low-density amorphous InGaZnO4 (5.53 g/cm³), Ga atom (bonded to 4 O; 3.51 Å from the defect) at interstitial H (charge -1; as H on metal; nearest metals Zn at 1.6 Å, Ga at 2.0 Å, Zn at 3.0 Å, Zn at 3.1 Å and In at 3.2 Å)
functional: DFT (r2SCAN)
remark: not checked against measurements; a learned potential made the glass; usually not the lowest form at this charge; without the cell's charged background, about 0.2 eV higher per unit of positive charge; with the core hole its sign may differ
initial-state Ga 1s core-level binding energy shift relative to the Ga average in the defect-free film: -0.48 eV
defect-induced initial-state shift in the Ga 1s binding energy of the same atom: -0.15 eV